Compound  Space group  Method  Formation energy [eV/atom]  observed
hexagonal SiC  P6_3  HSE06  -0.24  SiC (phase not stated): formation enthalpy -65.3 kJ/mol (298 K, marked uncertain)